DFT results

[RPBE at r²SCAN's lattice] 4H-CSi, Hᵢ–Ge_Si pair, 4H polytype, charge state +1, point group Cs: bond length H-C (at the defect) = 1.122 Å
[r2SCAN] zinc-blende InP (space group F-43m), C on P's site next to interstitial H, charge 0, C3v symmetry: bond length H-C (at the defect, 64-site cell, one k-point) = 1.110 Å, net spin moment = 0 μB
[PBEsol at r²SCAN's lattice] bixbyite In₂O₃, Hᵢ–C_O pair, C1 geometry, q = +1: bond length H-C (at the defect) = 1.123 Å
[HSE06] 2H-S₂W, Hᵢ–C_S pair, 2H phase, experimental lattice constants, charge state -1, C_3v symmetry: bond length H-C (at the defect) = 1.087 Å
[PBEsol at r²SCAN's lattice] alpha-Al₂O₃, Hᵢ–C_O pair, C1 geometry, q = 0: bond length H-C (at the defect) = 1.102 Å